Computed values

orthorhombic Br2FY (Immm, No. 71) was studied in r2SCAN+rVV10, where its electron effective mass along a equals 0.38 m_e, its m_e*[001] equals 1.1 m_e and its conduction-band effective mass along b equals 3.1 m_e.